{"compound": "(11-20) TiBi2AlO6 surface", "space_group": "R-3, #148", "system": "8.3 Å thick layer", "method": "DFT-LDA", "work function [eV]": 4.48}